3C-silicon carbide, Cl on the C site, net spin 1 μB at charge +2 and 0 μB at charge +1 | DD-r2SCAN (remark: such values missed their lab check) | 0 K emission peak width (FWHM) for capture of a CBM electron by the +2 charge state 0.26 eV | photoluminescence linewidth at 0 K for recombination of a valence-band hole with the defect in charge state +1 0.27 eV
ZB gallium arsenide, Sn on the As site, net spin 1 μB at charge 0 and 0 μB at charge -1 | DFT (r2SCAN) (remark: depends on the cell's size; such values missed their lab check) | 0 K emission peak width (FWHM) for capture of a CBM electron by the 0 charge state 0.11 eV
monoclinic hafnia, complex formed by interstitial H and Mg on the Hf site, net spin 1 μB at charge -2 and 0 μB at charge -3, in a metastable form at charge -2 | DD-r2SCAN (remark: one charge is never the lowest (negative U); the pair isn't bound at some charges; one vibration describes it poorly; the host also self-traps holes; such values missed their lab check) | photoluminescence linewidth at 0 K for recombination of a valence-band hole with the defect in charge state -3 0.50 eV
alpha-Al2O3 (R-3c), Te on O's site, net spin 0 μB at charge +2 and 1 μB at charge +1 | HISS (remark: such values missed their lab check) | 0 K emission peak width (FWHM) for capture of a CBM electron by the +2 charge state 0.78 eV | photoluminescence linewidth at 0 K for recombination of a valence-band hole with the defect in charge state +1 0.70 eV
monoclinic gallium(III) oxide, complex formed by a Ga vacancy and Mg on the Ga site, on the Ga site with 4 O neighbours at a mean 1.84 Å and the Ga site with 6 O neighbours at a mean 2.00 Å, net spin 2 μB at charge -2 and 1 μB at charge -3, in a metastable form at charge -2 | DD-r2SCAN (remark: the pair isn't bound at some charges; an unsure charge correction; the host also self-traps holes; its two charges lie on unlike sites; such values missed their lab check) | photoluminescence linewidth at 0 K for recombination of a valence-band hole with the defect in charge state -3 0.51 eV
beta-silicon nitride, complex formed by a Si-on-N antisite and B on the Si site, on the N site with 3 Si neighbours at a mean 1.73 Å, net spin 0 μB at charge +2 and 1 μB at charge +1 | hybrid DFT (HSE06) (remark: such values missed their lab check) | 0 K emission peak width (FWHM) for capture of a CBM electron by the +2 charge state 0.61 eV
rutile tin dioxide (P42/mnm), Cu on the Sn site, net spin 3 μB at charge 0 and 2 μB at charge -1 | DD-r2SCAN (remark: the spin is unsure; such values missed their lab check) | 0 K emission peak width (FWHM) for capture of a CBM electron by the 0 charge state 0.52 eV
wurtzite AlN (P63mc), Os on Al's site, net spin 3 μB at charge -2 and 2 μB at charge -3 | DFT (r2SCAN) (remark: such values missed their lab check) | photoluminescence linewidth at 0 K for recombination of a valence-band hole with the defect in charge state -3 0.46 eV
diamond cubic silicon, complex formed by an As substitutional and an As substitutional, net spin 0 μB at charge +2 and 1 μB at charge +1 | HISS (remark: the pair isn't bound at some charges; such values missed their lab check) | 0 K emission peak width (FWHM) for capture of a CBM electron by the +2 charge state 0.14 eV | photoluminescence linewidth at 0 K for recombination of a valence-band hole with the defect in charge state +1 0.19 eV
wurtzite GaN (P63mc), As on N's site next to B on Ga's site, net spin 1 μB at charge +1 and 0 μB at charge 0 | hybrid DFT (HSE06) (remark: such values missed their lab check) | 0 K emission peak width (FWHM) for capture of a CBM electron by the +1 charge state 0.50 eV
quartz (silica) (P3221), complex formed by As on the Si site and Al on the Si site, net spin 1 μB at charge -1 and 0 μB at charge -2 | hybrid DFT (HSE06) (remark: one charge is never the lowest (negative U); the pair isn't bound at some charges; such values missed their lab check) | photoluminescence linewidth at 0 K for recombination of a valence-band hole with the defect in charge state -2 0.66 eV